DFT results

Substitutional I on the Se site (I_Se) (next to 3 Hf) in Hf3TiSe6Te2 (space group P2/m) (1 out of 24) was studied in SCAN+rVV10 (remark: doubtful: it includes the strain energy of another functional's geometry), where its ΔE_sub equals 0.42 eV.

Li3BaTa4O12 (space group Im-3) was studied in hybrid DFT (HSE06) (remark: doubtful: the average over energy may be far from the value at the Fermi level itself, and can even change the other way), where its density of electronic states g(E) within roughly 0.4 eV on either side of the Fermi level equals 0.123 states/eV per atom.